DFT results

When NbIrCo [P63/mmc] (at 12 GPa) is calculated with optB86b-vdW, the density of states within about 0.2 eV of the Fermi energy is 0.771 states/eV per atom.
We ran DFT (PBEsol) on Cs4Rb2PAs [P-6m2] and found that its density of states within about 0.2 eV of the Fermi energy is 0.329 states/eV per atom.
When Ga2AlNSb2 [Imm2] is calculated with DFT (PBEsol), the density of states within about 0.2 eV of the Fermi energy is 0.137 states/eV per atom, the Voigt–Reuss–Hill shear modulus is 36.61 GPa, the Young's modulus (Voigt–Reuss–Hill average) is 94.17 GPa, the Poisson's ratio from the Hill-averaged bulk and shear moduli is 0.286, the longitudinal wave velocity of the polycrystalline aggregate is 4.672 km s⁻¹ and the isotropic aggregate V_S is 2.557 km s⁻¹.
We ran GAM on PtRuAl2 [Fm-3m] (on the lattice of PtNiAl2) and found that its density of states within about 0.2 eV of the Fermi energy is 0.305 states/eV per atom and its average Fermi velocity is 4.685 10⁵ m/s.
When TiZr2Ru [I4/mmm] is calculated with DFT (PBEsol), the density of states within about 0.2 eV of the Fermi energy is 0.971 states/eV per atom, the Voigt–Reuss–Hill shear modulus is 63.41 GPa, the Young's modulus (Voigt–Reuss–Hill average) is 164.6 GPa, the stiffness matrix element C11 is 217.4 GPa, the stiffness matrix element C12 is 125.8 GPa and the stiffness matrix element C13 is 91.01 GPa.
We ran vdW-DF-C09 on TiNbAgAl5 [P4/mmm] and found that its density of states within about 0.2 eV of the Fermi energy is 0.760 states/eV per atom.
We ran hybrid DFT (HSE06) on ZrAl3-type Pd3In [I4/mmm] (+2% uniaxial strain along [001], other dimensions held) and found that its density of states within about 0.2 eV of the Fermi energy is 0.145 states/eV per atom, its strain energy is 3.755 meV per atom and its uniaxial stress σ (positive in tension) is 3.645 GPa.
We ran LDA (VWN) on GaZn2Ge [R3m] (on the lattice of GaAl2Ge) and found that its density of states within about 0.2 eV of the Fermi energy is 0.407 states/eV per atom and its average Fermi velocity is 10.53 10⁵ m/s.
When CuAgSn [R-3m] is calculated with hybrid DFT (HSE06), the density of states within about 0.2 eV of the Fermi energy is 0.227 states/eV per atom.
We ran r2SCAN-L on Ga3Al2N2Sb3 [R3m] and found that its density of states within about 0.2 eV of the Fermi energy is 0.217 states/eV per atom.
When Pt2NiCuAl2 [R3m] (+6.75% shear strain between [1-100] and [11-20]) is calculated with DFT (PBEsol), the density of states within about 0.2 eV of the Fermi energy is 0.518 states/eV per atom, the strain energy is 0.479 meV per atom and the shear stress is 0.243 GPa.
When CdY2Ag [Fm-3m] is calculated with DFT (PBEsol), the density of states within about 0.2 eV of the Fermi energy is 0.944 states/eV per atom and the average Fermi velocity is 3.407 10⁵ m/s.